Relaxed structures from a DFT study of these cases:
- Fe on Ga's site with added H near the interface of Si3N4 on the polar faces of GaN
- Fe on Ga's site near the interface of Si3N4 on the polar faces of GaN

They can include metastable forms and reference structures, such as a clean host or a free molecule. Learned potentials proposed many of the starting structures, and made any amorphous part.

A periodic cell (FeGa74H22N146Si50, charge +2, net moment 4 μB), relaxed in r2SCAN:
293
Lattice="11.4786 0 0 -0.4415 11.4701 0 -0.2932 -0.2245 23.9293" pbc="T T T"
H 7.222 10.31 0.018
N 10.155 1.238 0.439
N 0.027 6.633 0.542
N 9.183 4.407 0.686
N 6.989 1.972 0.794
N 3.837 2.72 0.834
N 0.757 3.571 0.835
N 6.13 4.985 0.761
N 2.167 8.863 0.82
N 10.535 9.639 0.775
N 4.302 11.097 0.777
N 1.683 0.441 0.852
N 8.297 7.357 0.92
N 5.264 8.084 0.878
N 3.047 5.778 0.96
N 7.411 10.41 1.005
Ga 8.734 2.502 1.245
Ga 0.388 1.682 1.349
Ga 10.122 7.846 1.336
Ga 9.225 10.978 1.3
Ga 6.527 0.281 1.443
Ga 3.378 0.902 1.443
Ga 5.691 3.175 1.405
Ga 10.942 4.877 1.418
Ga 4.795 6.276 1.411
Ga 1.742 7.063 1.371
Ga 0.834 10.188 1.371
Ga 2.562 4.036 1.476
Ga 7.849 5.563 1.456
Ga 3.92 9.347 1.477
Ga 7.001 8.623 1.55
N 0.346 1.752 3.327
N 8.791 2.51 3.266
N 10.963 4.838 3.339
N 1.692 7.084 3.341
N 10.102 7.848 3.303
N 9.214 10.942 3.286
N 6.531 0.201 3.398
N 3.478 0.954 3.394
N 5.651 3.265 3.365
N 2.566 4.006 3.408
N 7.87 5.553 3.378
N 4.806 6.317 3.372
N 3.914 9.366 3.396
N 0.815 10.124 3.355
N 7 8.614 3.456
Ga 1.681 0.469 3.943
Ga 10.519 9.65 3.949
Ga 10.083 1.24 3.98
Ga 7.011 1.999 3.954
Ga 3.905 2.734 4.025
Ga 0.79 3.514 3.996
Ga 9.205 4.269 3.979
Ga 6.102 5.028 4.016
Ga 3.023 5.806 3.988
Ga -0.062 6.605 4.011
Ga 8.347 7.338 4.009
Ga 5.23 8.088 4.048
Ga 2.134 8.861 3.99
Ga 7.452 10.431 3.996
Ga 4.345 11.161 4.045
N 1.691 0.49 5.928
N 10.086 1.227 5.949
N 7.003 1.99 5.928
N 9.212 4.279 5.932
N 3.021 5.804 5.947
N 2.145 8.868 5.943
N 10.53 9.656 5.922
N 3.899 2.745 5.976
N 0.804 3.516 5.952
N 6.112 5.035 5.957
N -0.065 6.59 5.963
N 8.343 7.348 5.955
N 5.228 8.091 5.983
N 7.451 10.415 5.953
N 4.34 11.159 5.992
Ga 0.837 10.182 6.459
Ga 6.557 0.213 6.591
Ga 3.449 0.967 6.607
Ga 0.366 1.739 6.606
Ga 8.756 2.497 6.582
Ga 5.671 3.246 6.588
Ga 2.572 4.021 6.597
Ga 10.974 4.793 6.588
Ga 7.881 5.555 6.559
Ga 4.785 6.298 6.6
Ga 1.715 7.083 6.588
Ga 10.096 7.882 6.585
Ga 7.003 8.628 6.57
Ga 3.905 9.369 6.6
Ga 9.209 10.917 6.594
H 0.305 9.165 8.293
N 8.747 2.506 8.537
N 5.651 3.229 8.542
N 10.989 4.789 8.543
N 7.875 5.569 8.499
N 4.785 6.282 8.547
N 1.721 7.086 8.537
N 7.004 8.629 8.518
N 3.922 9.35 8.543
N 0.829 10.034 8.513
N 6.529 0.201 8.557
N 3.407 0.93 8.569
N 0.369 1.708 8.586
N 2.567 4.004 8.557
N 10.13 7.934 8.554
N 9.179 10.931 8.564
Ga 9.198 4.305 9.132
Ga 8.331 7.351 9.123
Ga 5.254 8.067 9.146
Ga 10.06 1.245 9.209
Ga 6.984 1.982 9.19
Ga 3.885 2.734 9.216
Ga 0.824 3.51 9.244
Ga 6.122 5.009 9.161
Ga 3.016 5.779 9.202
Ga -0.051 6.59 9.154
Ga 7.406 10.403 9.199
Ga 4.314 11.136 9.182
Ga 1.677 0.472 9.297
Ga 2.238 8.803 9.268
Fe 10.378 9.715 9.435
N 8.347 7.376 11.036
N 10.049 1.243 11.145
N 9.194 4.342 11.054
N 6.136 4.977 11.112
N 3.003 5.789 11.15
N -0.059 6.631 11.067
N 5.245 8.041 11.081
N 4.27 11.086 11.114
N 1.692 0.396 11.237
N 6.986 1.96 11.156
N 3.885 2.738 11.17
N 0.822 3.515 11.24
N 2.151 8.824 11.197
N 7.422 10.397 11.166
N 10.532 9.759 11.396
Ga 6.465 0.161 11.723
Ga 8.762 2.571 11.706
Ga 10.955 4.859 11.664
Ga 7.866 5.62 11.723
Ga 4.796 6.246 11.71
Ga 6.999 8.585 11.711
Ga 5.657 3.208 11.773
Ga 1.676 7.035 11.832
Ga 10.087 7.879 11.755
Ga 3.944 9.281 11.778
Ga 3.469 0.944 11.866
Ga 0.337 1.701 11.857
Ga 2.602 4.035 11.921
Ga 9.096 11.023 11.935
Ga 0.931 10.091 12.047
H 3.631 1.071 13.435
H 0.238 1.49 13.392
N 6.109 0.015 13.557
N 8.943 2.947 13.557
N 10.791 5.193 13.591
N 8.076 5.771 13.638
N 5.008 6.098 13.607
N 9.998 7.807 13.643
N 6.985 8.277 13.597
N 1.408 7.109 13.75
N 2.964 4.261 13.812
N 4.062 8.679 13.752
N 9.035 -0.014 13.945
N 5.582 3.122 13.879
H -0.021 4.524 14.011
N 1.563 9.8 13.964
H 6.559 3.376 14.076
Si 9.147 4.569 14.092
H 4.263 9.612 14.147
Si 8.399 7.413 14.163
Si 5.499 7.607 14.205
Si -0.217 6.825 14.28
Si 4.578 4.643 14.372
H 0.457 2.656 14.468
Si 2.387 8.324 14.494
H 9.333 10.959 14.501
Si 5.643 1.336 14.609
Si 6.966 11.164 14.627
Si 8.849 1.714 14.724
N 0.551 3.405 15.158
N 7.279 1.365 15.303
Si 2.165 3.919 15.289
Si 0.894 10.592 15.258
N 1.528 0.8 15.505
N 10.671 10.643 15.681
N 9.203 4.324 15.758
N 4.667 0.474 15.905
N 10.109 1.835 15.915
N 3.356 2.755 15.864
N 5.697 7.642 15.912
N 8.47 7.852 15.865
N 6.589 10.165 15.93
N -0.384 6.784 16.024
N 4.723 4.831 16.097
Si 10.615 3.46 16.188
N 2.809 8.035 16.177
Si -0.096 0.8 16.291
Si 3.027 1.174 16.274
H 9.034 5.11 16.372
N 1.958 5.263 16.405
Si 7.042 8.581 16.452
Si 9.807 7.58 16.908
Si 4.381 7.928 16.909
N 1.29 10.02 16.895
Si 5.278 10.864 16.927
Si 4.555 3.346 16.996
H 6.445 2.071 17.083
Si 3.455 5.398 17.211
Si 0.502 5.753 17.166
Si -0.362 10.191 17.304
N 4.248 9.58 17.528
N 11.082 4.209 17.625
Si 2.512 9.166 17.61
N 5.705 2.36 17.729
H 6.818 6.036 17.845
N 2.599 1.351 17.923
N 10.306 8.91 17.948
N -0.134 0.311 18.009
N 9.404 6.429 18.099
N 4.072 6.698 18.109
N 6.859 0.117 18.176
N 3.5 4 18.2
N 7.089 8.763 18.16
H 2.025 0.619 18.317
N 0.611 6.744 18.601
H 8.748 2.137 18.66
Si 7.933 5.985 18.804
Si 2.674 2.725 18.94
Si 7.378 10.356 18.887
N 9.651 2.201 19.123
Si 10.07 3.881 19.065
Si 5.921 1.267 19.162
N 8.366 4.422 19.349
N 2.113 8.848 19.34
Si 10.367 0.68 19.423
Si 10.572 6.512 19.384
N 8.985 10.668 19.507
Si 6.509 8.122 19.727
Si 10.115 9.295 19.652
Si 4.287 6.278 19.834
Si 1.614 7.268 19.95
N 4.983 -0.071 19.956
N 1.304 3.027 19.969
N 3.819 2.297 20.119
N 10.944 4.976 20.089
N 5.435 4.899 20.17
N 2.575 5.858 20.28
N 7.504 6.857 20.256
N 9.905 7.769 20.329
N 4.9 7.921 20.281
N 6.646 9.751 20.324
N 6.404 2.469 20.378
Si 7.123 4.03 20.441
N 2.146 0.319 20.505
Si 1.144 4.654 20.618
N -0.022 9.886 20.607
Si 1.721 10.064 20.586
Si 3.78 0.737 20.794
Si 4.9 3.365 20.757
Si 4.787 9.732 20.808
N 10.992 0.934 21.138
Si 1.132 1.594 21.055
H -0.384 10.696 21.126
Si 8.696 7.373 21.478
H 0.176 8.238 21.53
N 0.712 7.37 21.57
N 3.14 9.876 21.681
Si 7.266 10.094 21.921
N 8.365 0.287 22.145
N 7.366 4.3 22.179
N 0.793 4.835 22.336
N 8.209 8.745 22.332
N 4.511 3.644 22.416
N 9.552 6.023 22.366
N 5.535 10.144 22.411
H 7.561 0.83 22.484
N 4.082 0.941 22.472
Si 9.804 1.259 22.492
N 1.675 2.299 22.541
N 10.126 3.038 22.519
H 5.495 6.124 22.565
Si -0.163 6.24 22.644
Si 8.972 4.396 22.837
Si 5.792 4.724 22.936
Si 3.428 2.404 23.039
Si 0.379 3.35 23.039
Si 4.055 10.828 22.955
H 1.928 8.636 23.726
H 10.166 9.397 23.682
H 7.948 7.29 23.839
H 5.019 7.919 23.788

A periodic cell (FeGa74H22N146Si50, net moment 4 μB), relaxed in r2SCAN:
293
Lattice="11.4786 0 0 -0.4415 11.4701 0 -0.2932 -0.2245 23.9293" pbc="T T T"
H 7.242 10.304 0.018
N 10.162 1.233 0.439
N 0.036 6.629 0.54
N 9.187 4.405 0.685
N 1.69 0.434 0.838
N 6.996 1.968 0.79
N 3.842 2.716 0.836
N 0.765 3.569 0.834
N 6.136 4.981 0.763
N 2.174 8.856 0.82
N 10.543 9.636 0.774
N 4.307 11.093 0.777
N 3.064 5.774 0.853
N 8.309 7.355 0.922
N 5.272 8.076 0.882
N 7.42 10.405 1.006
Ga 8.739 2.502 1.249
Ga 0.404 1.682 1.35
Ga 10.139 7.84 1.342
Ga 9.235 10.973 1.308
Ga 6.533 0.277 1.443
Ga 3.379 0.903 1.445
Ga 5.695 3.173 1.406
Ga 10.953 4.876 1.418
Ga 4.757 6.261 1.409
Ga 1.79 7.026 1.352
Ga 0.846 10.182 1.374
Ga 2.587 4.087 1.461
Ga 7.85 5.561 1.459
Ga 3.927 9.337 1.476
Ga 7.004 8.614 1.55
N 0.355 1.749 3.323
N 8.798 2.51 3.264
N 10.97 4.836 3.336
N 1.698 7.083 3.334
N 10.112 7.849 3.302
N 9.224 10.941 3.287
N 6.537 0.201 3.395
N 3.484 0.952 3.392
N 5.658 3.263 3.366
N 2.573 4.002 3.403
N 7.879 5.553 3.377
N 4.82 6.317 3.378
N 3.925 9.365 3.394
N 0.824 10.123 3.352
N 7.01 8.613 3.453
Ga 1.688 0.464 3.954
Ga 10.093 1.241 3.982
Ga 7.016 1.999 3.958
Ga 3.906 2.736 4.024
Ga 0.804 3.514 3.994
Ga 9.214 4.271 3.982
Ga 6.108 5.032 4.018
Ga 3.03 5.806 3.978
Ga -0.046 6.606 4.011
Ga 8.359 7.338 4.014
Ga 5.239 8.082 4.05
Ga 2.14 8.852 3.986
Ga 10.533 9.649 3.961
Ga 7.458 10.428 3.998
Ga 4.349 11.158 4.046
N 1.696 0.483 5.925
N 10.092 1.232 5.942
N 7.01 1.991 5.928
N 9.219 4.282 5.932
N 3.028 5.803 5.943
N 2.162 8.86 5.928
N 10.542 9.659 5.923
N 7.453 10.416 5.945
N 3.906 2.744 5.975
N 0.809 3.514 5.95
N 6.121 5.035 5.96
N -0.057 6.589 5.954
N 8.354 7.351 5.951
N 5.24 8.092 5.983
N 4.344 11.16 5.991
Ga 0.855 10.163 6.489
Ga 6.562 0.211 6.593
Ga 3.449 0.968 6.615
Ga 0.374 1.735 6.612
Ga 8.765 2.5 6.586
Ga 5.676 3.247 6.591
Ga 2.577 4.023 6.595
Ga 10.983 4.799 6.593
Ga 7.89 5.563 6.566
Ga 4.789 6.299 6.597
Ga 1.719 7.084 6.585
Ga 10.114 7.888 6.614
Ga 7.015 8.627 6.574
Ga 3.913 9.367 6.6
Ga 9.215 10.919 6.6
N 8.746 2.523 8.538
N 5.651 3.235 8.542
N 10.995 4.796 8.546
N 7.872 5.575 8.503
N 4.787 6.285 8.545
N 1.726 7.083 8.532
N 10.122 7.916 8.54
N 7.004 8.63 8.519
N 3.933 9.35 8.542
H 0.147 9.465 8.518
N 0.956 10.11 8.473
N 9.128 10.978 8.53
N 6.514 0.21 8.556
N 3.405 0.945 8.574
N 0.37 1.719 8.589
N 2.571 4.01 8.554
Ga 9.202 4.319 9.128
Ga -0.064 6.626 9.14
Ga 8.364 7.368 9.117
Ga 5.26 8.07 9.142
Ga 10.059 1.242 9.2
Ga 6.986 1.988 9.185
Ga 3.882 2.736 9.211
Ga 0.825 3.512 9.238
Ga 6.127 5.015 9.156
Ga 3.014 5.786 9.198
Ga 2.221 8.814 9.234
Ga 7.4 10.414 9.184
Ga 4.302 11.144 9.175
Ga 1.657 0.429 9.287
Fe 10.193 9.777 9.594
N 8.35 7.382 11.042
N 10.049 1.247 11.146
N 9.195 4.347 11.055
N 6.137 4.984 11.108
N 3.002 5.8 11.145
N -0.062 6.645 11.066
N 5.248 8.047 11.08
N 4.272 11.093 11.112
N 6.986 1.964 11.155
N 3.887 2.752 11.167
N 0.823 3.525 11.236
N 2.144 8.837 11.184
N 7.432 10.403 11.168
N 1.704 0.415 11.254
N 10.541 9.777 11.53
Ga 6.469 0.161 11.718
Ga 8.764 2.574 11.699
Ga 10.959 4.872 11.651
Ga 7.867 5.627 11.717
Ga 4.795 6.251 11.706
Ga 7.004 8.59 11.709
Ga 0.341 1.708 11.849
Ga 5.658 3.218 11.77
Ga 1.673 7.05 11.822
Ga 10.092 7.897 11.772
Ga 3.936 9.283 11.76
Ga 3.477 0.96 11.857
Ga 2.598 4.049 11.923
Ga 9.105 11.033 11.966
Ga 0.927 10.106 12.055
H 3.723 1.106 13.437
H 0.218 1.511 13.389
N 6.099 0.005 13.553
N 8.937 2.943 13.557
N 10.795 5.185 13.589
N 8.07 5.762 13.638
N 5.008 6.098 13.603
N 6.985 8.273 13.6
N 1.401 7.122 13.747
N 9.992 7.786 13.662
N 4.061 8.675 13.749
N 2.947 4.269 13.8
N 5.572 3.129 13.864
N 9.016 -0.004 13.965
H -0.017 4.513 14
N 1.585 9.812 13.978
H 6.545 3.38 14.079
Si 9.147 4.565 14.084
H 4.262 9.611 14.135
Si 8.395 7.401 14.163
Si 5.496 7.603 14.198
Si -0.215 6.817 14.28
Si 4.553 4.644 14.356
H 0.448 2.646 14.46
Si 2.387 8.327 14.491
H 9.315 10.966 14.513
Si 5.594 1.332 14.586
Si 6.947 11.175 14.633
Si 8.825 1.718 14.729
N 0.551 3.386 15.159
N 7.245 1.374 15.297
Si 2.174 3.896 15.269
Si 0.895 10.589 15.263
N 1.517 0.797 15.512
N 10.668 10.635 15.683
N 3.368 2.728 15.848
N 9.204 4.32 15.752
N 4.651 0.448 15.909
N 10.093 1.83 15.92
N 5.691 7.639 15.91
N 8.463 7.843 15.869
N 6.583 10.164 15.933
N -0.385 6.774 16.028
N 4.708 4.823 16.088
Si 10.614 3.453 16.18
N 2.803 8.03 16.179
Si -0.106 0.796 16.288
Si 3.017 1.167 16.283
H 9.04 5.108 16.365
N 1.953 5.244 16.401
Si 7.035 8.577 16.448
Si 9.805 7.572 16.905
Si 4.375 7.917 16.908
N 1.286 10.019 16.905
Si 5.266 10.855 16.926
Si 4.538 3.332 16.983
H 6.423 2.052 17.067
Si 3.448 5.385 17.204
Si 0.503 5.74 17.163
Si -0.367 10.188 17.305
N 4.246 9.567 17.537
N 11.075 4.198 17.621
Si 2.509 9.157 17.61
N 5.695 2.352 17.723
H 6.812 6.036 17.842
N 2.59 1.343 17.931
N 10.301 8.905 17.946
N -0.146 0.307 18.009
N 9.399 6.423 18.097
N 4.066 6.687 18.106
N 6.855 0.111 18.176
N 3.496 3.992 18.199
N 7.084 8.758 18.159
H 2.042 0.604 18.343
N 0.608 6.736 18.597
H 8.743 2.129 18.655
Si 7.927 5.981 18.801
Si 2.671 2.723 18.938
Si 7.372 10.351 18.885
N 9.642 2.195 19.127
Si 10.062 3.876 19.058
Si 5.915 1.266 19.154
N 8.355 4.415 19.339
N 2.109 8.84 19.343
Si 10.362 0.675 19.425
Si 10.568 6.501 19.379
N 8.979 10.662 19.509
Si 6.503 8.116 19.725
Si 10.111 9.286 19.65
Si 4.279 6.266 19.829
Si 1.608 7.258 19.949
N 4.977 -0.074 19.953
N 1.297 3.019 19.966
N 3.812 2.293 20.123
N 10.928 4.966 20.082
N 5.431 4.892 20.168
N 2.568 5.85 20.278
N 7.5 6.852 20.253
N 9.902 7.761 20.324
N 4.896 7.914 20.278
N 6.64 9.746 20.322
N 6.401 2.463 20.372
Si 7.117 4.026 20.44
N 2.143 0.311 20.511
Si 1.126 4.645 20.615
N -0.027 9.881 20.603
Si 1.719 10.056 20.588
Si 3.776 0.733 20.797
Si 4.897 3.36 20.756
Si 4.782 9.728 20.807
N 10.99 0.928 21.139
Si 1.13 1.59 21.056
H -0.387 10.695 21.118
Si 8.696 7.365 21.475
H 0.168 8.227 21.526
N 0.708 7.362 21.567
N 3.139 9.87 21.681
Si 7.262 10.09 21.919
N 8.364 0.281 22.146
N 7.366 4.294 22.176
N 0.777 4.825 22.323
N 8.208 8.742 22.323
N 4.519 3.633 22.414
N 9.548 6.021 22.365
N 5.532 10.142 22.407
H 7.563 0.82 22.499
N 4.079 0.936 22.472
Si 9.804 1.255 22.5
N 1.677 2.296 22.538
N 10.123 3.03 22.519
H 5.5 6.116 22.562
Si -0.161 6.233 22.651
Si 8.972 4.391 22.838
Si 5.79 4.719 22.943
Si 3.43 2.403 23.045
Si 0.382 3.349 23.043
Si 4.054 10.825 22.959
H 1.938 8.63 23.727
H 10.175 9.395 23.682
H 7.961 7.281 23.84
H 5.019 7.902 23.791

A periodic cell (FeGa74H22N146Si50, charge +1, net moment 3 μB), relaxed in r2SCAN:
293
Lattice="11.4786 0 0 -0.4415 11.4701 0 -0.2932 -0.2245 23.9293" pbc="T T T"
H 7.258 10.298 0.022
N 10.165 1.231 0.442
N 0.037 6.628 0.543
N 9.189 4.402 0.687
N 1.693 0.436 0.85
N 7.002 1.965 0.801
N 3.846 2.716 0.836
N 0.766 3.567 0.836
N 6.138 4.979 0.762
N 2.178 8.854 0.819
N 10.546 9.634 0.778
N 4.312 11.093 0.778
N 3.066 5.773 0.861
N 8.312 7.351 0.927
N 5.277 8.075 0.884
N 7.427 10.402 1.012
Ga 8.747 2.497 1.247
Ga 0.406 1.683 1.349
Ga 1.791 7.026 1.348
Ga 10.142 7.838 1.339
Ga 9.241 10.972 1.308
Ga 6.538 0.271 1.441
Ga 3.387 0.904 1.443
Ga 5.699 3.171 1.402
Ga 10.955 4.875 1.416
Ga 4.761 6.26 1.403
Ga 0.852 10.18 1.369
Ga 2.588 4.083 1.458
Ga 7.852 5.556 1.456
Ga 3.931 9.336 1.472
Ga 7.008 8.612 1.551
N 0.359 1.744 3.33
N 8.808 2.499 3.273
N 10.974 4.831 3.341
N 1.701 7.081 3.337
N 10.115 7.845 3.307
N 9.233 10.933 3.296
N 6.549 0.193 3.401
N 3.494 0.95 3.393
N 5.666 3.258 3.365
N 2.577 3.999 3.404
N 7.885 5.544 3.38
N 4.824 6.313 3.377
N 3.93 9.362 3.393
N 0.832 10.122 3.351
N 7.014 8.61 3.459
Ga 1.699 0.462 3.95
Ga 10.102 1.23 3.987
Ga 7.023 1.994 3.952
Ga 3.913 2.735 4.017
Ga 0.81 3.509 3.991
Ga 9.22 4.261 3.978
Ga 6.11 5.027 4.011
Ga 3.034 5.803 3.969
Ga -0.042 6.601 4.004
Ga 8.359 7.33 4.004
Ga 5.24 8.078 4.043
Ga 2.146 8.851 3.982
Ga 10.547 9.644 3.951
Ga 7.469 10.422 3.998
Ga 4.357 11.154 4.041
N 1.714 0.483 5.921
N 7.022 1.983 5.931
N 9.225 4.263 5.937
N 3.028 5.802 5.94
N 2.169 8.859 5.927
N 10.565 9.645 5.929
N 10.106 1.204 5.968
N 3.917 2.749 5.97
N 0.814 3.511 5.954
N 6.124 5.03 5.956
N -0.058 6.585 5.962
N 8.352 7.338 5.952
N 5.241 8.086 5.979
N 7.475 10.404 5.963
N 4.359 11.157 5.991
Ga 7.892 5.542 6.549
Ga 0.876 10.164 6.508
Ga 6.575 0.205 6.587
Ga 3.469 0.974 6.603
Ga 0.395 1.729 6.611
Ga 8.777 2.479 6.586
Ga 5.687 3.241 6.583
Ga 2.586 4.022 6.589
Ga 10.987 4.79 6.584
Ga 4.791 6.293 6.588
Ga 1.725 7.087 6.574
Ga 10.11 7.88 6.566
Ga 7.009 8.615 6.565
Ga 3.919 9.366 6.594
Ga 9.243 10.885 6.592
N 8.781 2.463 8.547
N 5.683 3.232 8.538
N 10.99 4.812 8.543
N 7.877 5.537 8.493
N 4.784 6.277 8.541
N 1.715 7.099 8.525
N 10.062 7.933 8.529
N 6.983 8.61 8.515
N 3.93 9.354 8.539
N 1.066 10.218 8.458
N 6.557 0.193 8.556
N 3.481 0.99 8.563
N 0.394 1.724 8.594
N 2.577 4.017 8.553
N 9.223 10.846 8.593
H 0.124 9.951 8.747
Ga 9.211 4.285 9.13
Ga -0.044 6.619 9.143
Ga 8.278 7.311 9.118
Ga 5.231 8.064 9.14
Ga 10.114 1.204 9.228
Ga 7.001 1.975 9.193
Ga 3.913 2.763 9.214
Ga 0.836 3.521 9.24
Ga 6.12 5.005 9.157
Ga 3.01 5.794 9.194
Ga 2.2 8.842 9.217
Ga 7.387 10.376 9.211
Ga 4.323 11.144 9.171
Ga 1.753 0.492 9.275
Fe 9.993 9.477 9.588
N 8.327 7.362 11.037
N 9.192 4.338 11.052
N 6.128 4.98 11.109
N 2.992 5.804 11.14
N -0.072 6.641 11.058
N 5.233 8.043 11.076
N 4.262 11.094 11.108
N 1.704 0.427 11.244
N 10.052 1.233 11.157
N 6.985 1.961 11.159
N 3.888 2.758 11.168
N 0.82 3.525 11.236
N 2.13 8.838 11.17
N 7.404 10.398 11.18
N 10.497 9.778 11.394
Ga 6.448 0.165 11.729
Ga 8.762 2.568 11.706
Ga 10.955 4.861 11.657
Ga 7.853 5.605 11.729
Ga 4.785 6.249 11.709
Ga 6.98 8.581 11.716
Ga 5.656 3.214 11.783
Ga 1.67 7.054 11.821
Ga 10.066 7.847 11.777
Ga 3.924 9.284 11.757
Ga 3.475 0.966 11.867
Ga 0.348 1.709 11.859
Ga 2.598 4.052 11.928
Ga 0.932 10.118 12.018
Ga 9.062 11.04 11.974
H 3.692 1.103 13.44
H 0.224 1.501 13.393
N 6.092 0.014 13.561
N 8.94 2.948 13.556
N 10.791 5.198 13.586
N 8.077 5.771 13.638
N 5.005 6.101 13.601
N 9.988 7.813 13.649
N 6.976 8.276 13.597
N 1.395 7.129 13.738
N 4.051 8.684 13.741
N 2.945 4.275 13.798
N 5.572 3.132 13.869
N 9.017 -0.009 13.958
H -0.019 4.529 14.007
N 1.556 9.816 13.953
H 6.544 3.385 14.087
Si 9.148 4.57 14.09
H 4.255 9.619 14.13
Si 8.385 7.412 14.167
Si 5.485 7.607 14.201
Si -0.216 6.828 14.28
Si 4.549 4.648 14.361
H 0.445 2.651 14.46
Si 2.377 8.336 14.485
H 9.316 10.967 14.518
Si 5.599 1.34 14.604
Si 6.944 11.178 14.636
Si 8.828 1.725 14.733
N 0.546 3.399 15.15
N 7.253 1.376 15.299
Si 2.171 3.902 15.27
Si 0.884 10.597 15.252
N 1.514 0.802 15.507
N 10.659 10.643 15.676
N 3.365 2.733 15.846
N 9.202 4.322 15.754
N 4.651 0.456 15.911
N 10.096 1.835 15.916
N 5.685 7.645 15.908
N 8.46 7.852 15.864
N 6.579 10.167 15.932
N -0.392 6.783 16.02
N 4.705 4.829 16.089
Si 10.615 3.457 16.182
N 2.798 8.039 16.167
Si -0.106 0.8 16.291
Si 3.013 1.173 16.283
H 9.031 5.105 16.373
N 1.949 5.253 16.395
Si 7.03 8.582 16.451
Si 9.799 7.578 16.907
Si 4.367 7.922 16.906
N 1.279 10.018 16.889
Si 5.263 10.859 16.931
Si 4.534 3.337 16.986
H 6.427 2.065 17.077
Si 3.442 5.389 17.205
Si 0.5 5.746 17.161
Si -0.372 10.19 17.299
N 4.238 9.572 17.532
N 11.076 4.204 17.619
Si 2.501 9.163 17.606
N 5.691 2.358 17.725
H 6.809 6.038 17.842
N 2.584 1.348 17.928
N 10.296 8.909 17.943
N -0.147 0.308 18.006
N 9.395 6.425 18.093
N 4.057 6.693 18.103
N 6.85 0.114 18.176
N 3.489 3.996 18.198
N 7.081 8.761 18.158
H 2.041 0.606 18.344
N 0.603 6.743 18.591
H 8.735 2.134 18.673
Si 7.924 5.982 18.802
Si 2.668 2.725 18.939
Si 7.37 10.355 18.886
N 9.644 2.198 19.123
Si 10.062 3.879 19.06
Si 5.909 1.268 19.157
N 8.355 4.417 19.34
N 2.103 8.846 19.338
Si 10.361 0.677 19.424
Si 10.565 6.505 19.378
N 8.977 10.665 19.507
Si 6.501 8.117 19.726
Si 10.108 9.29 19.651
Si 4.276 6.269 19.829
Si 1.605 7.263 19.946
N 4.975 -0.075 19.953
N 1.297 3.021 19.969
N 3.815 2.292 20.118
N 10.929 4.971 20.081
N 5.429 4.895 20.166
N 2.564 5.854 20.274
N 7.498 6.853 20.254
N 9.898 7.764 20.322
N 4.893 7.916 20.276
N 6.64 9.747 20.322
N 6.401 2.465 20.374
Si 7.117 4.028 20.44
N 2.141 0.314 20.509
Si 1.127 4.648 20.616
N -0.03 9.883 20.603
Si 1.716 10.059 20.588
Si 3.775 0.733 20.797
Si 4.896 3.362 20.755
Si 4.78 9.728 20.807
N 10.989 0.929 21.138
Si 1.13 1.592 21.057
H -0.39 10.696 21.119
Si 8.694 7.367 21.476
H 0.164 8.229 21.524
N 0.705 7.365 21.565
N 3.137 9.871 21.68
Si 7.261 10.09 21.92
N 8.364 0.282 22.148
N 7.366 4.295 22.177
N 0.777 4.826 22.325
N 8.207 8.742 22.327
N 4.518 3.635 22.413
N 9.548 6.022 22.367
N 5.531 10.141 22.407
H 7.561 0.825 22.488
N 4.079 0.936 22.473
Si 9.804 1.255 22.497
N 1.676 2.295 22.541
N 10.123 3.03 22.521
H 5.499 6.118 22.564
Si -0.161 6.234 22.648
Si 8.972 4.391 22.837
Si 5.79 4.72 22.94
Si 3.431 2.404 23.044
Si 0.383 3.349 23.042
Si 4.054 10.825 22.957
H 1.942 8.627 23.725
H 10.176 9.392 23.685
H 7.963 7.279 23.845
H 5.028 7.903 23.793
